DFT-r2SCAN run on TiIr2 in #12 finished: elastic constant (C44) = 208 GPa, elastic constant (C55) = 138 GPa, elastic constant (C66) = 196 GPa, elastic constant (C15) = 22.2 GPa, elastic constant (C25) = 5.6 GPa, elastic constant (C35) = -43.7 GPa
r²SCAN+rVV10 run on Ba2RhPdBi4 in #38 finished: elastic constant (C44) = 23.7 GPa, elastic constant (C55) = 20.3 GPa, elastic constant (C66) = 21.0 GPa
DFT-r2SCAN run on Ba2Rh4InSn3 in P-4m2 finished: elastic constant (C11) = 127 GPa, elastic constant (C12) = 61.9 GPa, elastic constant (C13) = 79.2 GPa, elastic constant (C33) = 112 GPa, elastic constant (C44) = 34.1 GPa, elastic constant (C66) = 22.0 GPa
r²SCAN+U run on Mn2FeAlO6 in #1 finished: elastic constant (C11) = 354 GPa, elastic constant (C12) = 152 GPa, elastic constant (C13) = 128 GPa, elastic constant (C22) = 325 GPa, elastic constant (C23) = 132 GPa, elastic constant (C33) = 325 GPa
r²SCAN+rVV10 run on Sn6TeSe5 in #12 finished: elastic constant (C44) = 47.2 GPa, elastic constant (C55) = 47.2 GPa, elastic constant (C66) = 28.4 GPa, elastic constant (C15) = -20.0 GPa, elastic constant (C25) = 25.0 GPa, elastic constant (C35) = 2.2 GPa
r²SCAN+U run on CaCo(PO4)2 in #12 finished: elastic constant (C44) = 30.5 GPa, elastic constant (C55) = 52.7 GPa, elastic constant (C66) = 36.8 GPa, elastic constant (C15) = -30.9 GPa, elastic constant (C25) = -10.5 GPa, elastic constant (C35) = 2.5 GPa
DFT-r2SCAN run on Ta4GaC2 in Cmcm finished: elastic constant (C44) = 98.3 GPa, elastic constant (C55) = 159 GPa, elastic constant (C66) = 193 GPa
r²SCAN+rVV10 run on SnH6C2OSF2 in #2 finished: elastic constant (C11) = 20.8 GPa, elastic constant (C12) = 8.5 GPa, elastic constant (C13) = 9.2 GPa, elastic constant (C22) = 24.5 GPa, elastic constant (C23) = 5.8 GPa, elastic constant (C33) = 22.3 GPa